DFT results

Ba2ZnGe2OS6 in P-421m by HSE06 hybrid DFT → calculated bandgap 3.39 eV
Ga₃ZnNi₃ in Ia3̄d by r2SCAN meta-GGA → calculated bandgap 0.00 eV